{"compound": "titanium trialuminide", "space_group": "P4/mmm, tetragonal", "method": "PBEsol+SOC", "computed energy gap [eV]": 0.0, "experiment": "TiAl3 (phase not stated): band gap 0 eV (metallic, no gap)"}
{"compound": "RbO3Cl", "space_group": "R3m", "method": "r2SCAN meta-GGA", "Voigt–Reuss–Hill shear modulus [GPa]": 12.30, "VRH-averaged elastic modulus E [GPa]": 31.00, "elastic modulus C11 [GPa]": 43.92, "elastic modulus C12 [GPa]": 14.44, "elastic modulus C13 [GPa]": 15.15}